[optB88-vdW//r²SCAN+rVV10] a-Al2O3 (7.2 OH/nm²), reaction O-H* + MoF6 → O-MoF5* + HF at a full inhibitor layer of bis(dimethylamino)dimethylsilane (bound by SiMe2(NMe2)2 + H* → SiC4H12N* + C2H7N; 1.8 per nm²), surface cell area 1.11 nm² (remark: not checked against measurements; one patch of a glass that a learned potential made; the slab has a lower form; the top may be a constrained point on the way into the layer): shift of the transition-state energy by the inhibitor, inhibited less uninhibited surface, each at its best site = 0.39 eV